DFT results

orthorhombic Mg₂ZrIn₅ [C222, orthorhombic] by r2SCAN+SOC (remark: doubtful: it includes the strain energy of another functional's geometry) => energy of mixing from MgZr3 and MgIn3 in the I4/mmm structure -97.51 meV/atom
orthorhombic MgZr₂In [Fmmm, orthorhombic] by r2SCAN+SOC (remark: doubtful: it includes the strain energy of another functional's geometry) => energy of mixing from MgZr3 and MgIn3 in the I4/mmm structure -240.1 meV/atom